Computed values

According to DFT (PBEsol), tetragonal MnCd$_4$S$_4$Se (I$\bar{4}$, tetragonal) has a bulk modulus K of 60 GPa.
According to PET-OMat-S (machine-learned potential), Al replacing Si in InLiSi$_2$O$_6$ clinopyroxene (sublattice concentration 1/8) has a substitution energy E$_{sub}$ of 1.64 eV.